Within DFT (PBE), a 2D slab of trigonal WSSe [P-3m1] (2-layer stack) is found to have a VBM depth below vacuum of 4.44 eV.
A substitutional arsenic impurity at the selenium site (AsSe) in hexagonal MoSeTe [P-6m2] (x_As = 12.5%) was studied in rev-vdW-DF2, where its a equals 3.428 Å, its c-axis lattice parameter equals 13.27 Å, its average of the 3 shortest interatomic distances from the doping site equals 2.559 Å and its relative change in mean atomic volume equals -1.292 %.